Simulation summary

HfMgN2 (I41/amd), Au_Mg center, 1 in every 8 substituted by r²SCAN => lattice constant a 4.393 Å, lattice constant c 9.379 Å, mean distance from the doped site to its 6 nearest neighbours 2.395 Å, change in volume per atom 2.269 %